Within r²SCAN on HSE06 geometries, the F interstitial neighboring a B dopant on a Si site (F(i)–B(Si)) in 4H-SiC (P63mc) (4H polytype, charge -1, spin 1/2, on the quasi-cubic site of Si, about C1 symmetry, nucleus: C with 4 Si at 1.88 to 1.91 Å, 3.31 Å from the atom with the most spin) (remark: this charge is never the stable one; in a test radical the isotropic part was over 25% off the all-electron value) is found to have an isotropic ¹³C hyperfine coupling constant of 25.6 MHz and an anisotropic ¹³C HFC A_aniso (A∥ = A_iso + 2A_aniso) of 2.73 MHz.
Within PBEsol on HSE06 geometries, a C vacancy neighboring a substitutional Mg atom (VC–MgC) in cubic diamond (C) (charge -3, spin 1/2, about Ci symmetry, nucleus: C with 4 C at 1.53 to 1.55 Å, 4.45 Å from the atom with the most spin, mean of 2 alike) (remark: not a gapped ground state in this method) is found to have an isotropic ¹³C hyperfine coupling constant of 8.03 MHz, an anisotropic ¹³C HFC A_aniso (A∥ = A_iso + 2A_aniso) of 1.19 MHz and a Voronoi spin population of the atom of 0.009 electrons.